CuFe2(P2O7)2 in P21/c
functional: r²SCAN+U
electron effective mass me* at 2° from the (001) normal: 8.4 m_0
electron m* at 2° relative to the a axis: 36 m_0

Rb2BaMnI6 in R-3, no. 148
functional: r²SCAN+U+rVV10
computed band gap: 3.8 eV